At the RPBE//rev-vdW-DF2 level, the surface reaction Al(CH3)3Cl_ads → Al(CH3)2Cl_ads + CH3_ads over Ru(0001) (remark: this method puts whole depositions too far uphill; a bond is so stretched that an adsorbate may be little more than its pieces) shows a reaction energy (each species adsorbed separately) of 0.16 eV.